Calculated properties

r²SCAN+rVV10 run on aminated monoclinic HfO2(001), with 3.8 bridging NH2 and 3.8 bridging OH per nm², reaction Ru(EtCp)2 → Ru(EtCp)* + EtCp* (Ru(EtCp)2 = bis(ethylcyclopentadienyl)ruthenium), 1.06 nm² cell (remark: this method missed its lab check on barriers; a lower path may exist; crowded by its periodic images; the slab has a lower form) finished: reaction barrier from the adsorbed state = 3.23 eV, ETS relative to the separated reactants = 2.24 eV
optB88-vdW//r²SCAN+rVV10 run on 4H-SiC(0001), with one H on each top Si atom, reaction Si-H* + MoCl5 → Si-MoCl4* + HCl, 0.98 nm² cell (remark: r2SCAN+rVV10 missed its lab check on barriers; from a constrained structure, not a true saddle; on the hexagonally stacked one of this polytype's two terraces) finished: reaction barrier from the adsorbed state = 2.07 eV, ETS relative to the separated reactants = 1.58 eV
r²SCAN+rVV10 run on OH-terminated amorphous Al2O3 (7.2 OH nm⁻²), reaction Si3H8 → SiH(SiH3)2* + H* (with one of the surface's OH pulled off it and onto the Si in the product's settled form, so that the unit has no bond to the surface), lateral cell area: 1.11 nm² (remark: this method missed its lab check on barriers; a higher saddle may lie on the way; includes a surface proton's move; one patch of a glass that a learned potential made; the slab has a lower form) finished: reaction barrier from the adsorbed state = 1.48 eV
r²SCAN+rVV10 run on bare C54-TiSi2(001), reaction C2H3O2* + H2 → AcOH + H* at a full inhibitor layer of acetic acid (bound by AcOH → C2H3O2* + H*; 3.2 per nm²), 1.57 nm² cell (remark: this method missed its lab check on layers' densities and losses; other bonds change too; the saddle covers only part of the step; the slab has a lower form) finished: reaction barrier from the adsorbed state = 0.93 eV, ETS relative to the separated reactants = 0.83 eV, largest step barrier relative to a minimum on the path = 0.98 eV